DFT results

cation-codoped polar orthorhombic HfO₂ containing Al (12.5% of cation sites) and Ta (12.5% of cation sites) (mechanically free, single Hf₂₄Al₄Ta₄O₆₄ SQS, monodomain, long axis as 1, polarization as 3, sign of P taken from the fluorite reference) was studied in DFT (LDA) (remark: not checked against measurements; uncertain, as one strain is very soft), where its piezoelectric constant d33 equals -2.0 pm/V, its piezoelectric constant d31 equals -6.1 pm/V, its piezoelectric constant d32 equals -1.3 pm/V, its piezoelectric constant d15 equals -4.2 pm/V and its piezoelectric constant d24 equals 11.5 pm/V. wurtzite ZnO with Ti on 2.08% of the cation sites and compensating vacancies on 2.08% of the cation sites (stress-free, one quasi-random Zn46TiO48 cell, single domain) was studied in DFT (r2SCAN) (remark: the same calculation in r2SCAN+rVV10 missed its lab check), where its piezoelectric constant d33 equals 12.3 pm/V, its piezoelectric constant d31 equals -6.1 pm/V, its piezoelectric constant d15 equals -13.2 pm/V and its piezoelectric constant d33,f of a clamped film (along c) equals 6.03 pm/V. Within hybrid DFT (HSE06), Pca2₁ Hf₀.₅Zr₀.₅O₂ with 12.5% Al on cation sites and 6.25% F on anion sites (mechanically free, single Hf₁₄Zr₁₄Al₄O₆₀F₄ SQS, monodomain, long axis as 1, polarization as 3, sign of P taken from the fluorite reference) (remark: not checked against measurements; a more distorted form of the stress-free polar phase is lower; uncertain, as one strain is very soft) is found to have a piezoelectric constant d33 of -4.7 pm/V, a piezoelectric constant d31 of -15.8 pm/V, a piezoelectric constant d32 of 0.5 pm/V, a piezoelectric constant d15 of -25.6 pm/V and a piezoelectric constant d24 of 5.4 pm/V. columnar-ordered In-substituted wurtzite AlN (In on 16.7% of cation sites, filled columns parallel to the c axis) (fully relaxed Al₄₀In₈N₄₈ supercell, single-domain) was studied in DFT (r2SCAN) (remark: the same calculation in r2SCAN+rVV10 missed its lab check), where its piezoelectric constant d33 equals 5.1 pm/V, its piezoelectric constant d31 equals -2.2 pm/V, its piezoelectric constant d15 equals -3.1 pm/V and its piezoelectric constant d33,f of a clamped film (along c) equals 3.87 pm/V.